Calculated properties

Calculations on Nb<sub>Zr</sub> in Ta<sub>2</sub>Zr<sub>3</sub>Ge<sub>3</sub> (space group P6<sub>3</sub>/mcm) (site fraction 1/12) with DFT (r2SCAN) yield a DOS near E<sub>F</sub> (about ±0.4 eV) of 0.543 states/eV per atom. Calculations on Ir<sub>4</sub>Zr<sub>3</sub>HfSb<sub>4</sub> (space group P-42m) with hybrid DFT (HSE06) yield a DOS near E<sub>F</sub> (about ±0.4 eV) of 0.120 states/eV per atom and a ΔH<sub>mix</sub> relative to HfIrSb (P-42m) and ZrIrSb (P-42m) of -14.46 meV/atom. With AM05, we obtain for Sc<sub>Ir</sub> in CsCl-type AlIr (Sc doping level: 12.5%) a DOS near E<sub>F</sub> (about ±0.4 eV) of 0.449 states/eV per atom. With DFT (PBEsol), we obtain for neutral V<sub>Si</sub> (8-fold site) in Hf<sub>5</sub>Si<sub>4</sub> (space group P-31m) (54-atom simulation cell) a DOS near E<sub>F</sub> (about ±0.4 eV) of 0.467 states/eV per atom.